First-principles data

At the ωB97M-V/SMD//B3LYP-D4 with no outer waters level, C$_{4}$H$_{5}$O$_{5}$⁻ dissolved in water (singlet, protonated at alcohol O and carboxyl O; ligand, in any protonation state: L-malate) shows an IAO partial charge of the most negatively charged donor atom of -0.76 e and a partial charge on the most positive H atom from intrinsic atomic orbital analysis of 0.428 e.